| formula | system | functional | average AIM (Bader) charge of Gd [e] | average AIM (Bader) charge of Zr [e] | average AIM (Bader) charge of O [e] |
|---|---|---|---|---|---|
| polar orthorhombic (Pca21) ZrO2 with Gd on 6.25% of the cation sites and compensating vacancies on 1.56% of the O sites | (001) film at +1% biaxial strain, one quasi-random Zr30Gd2O63 cell | r2SCAN+rVV10 | 2.22 | 2.69 | -1.35 |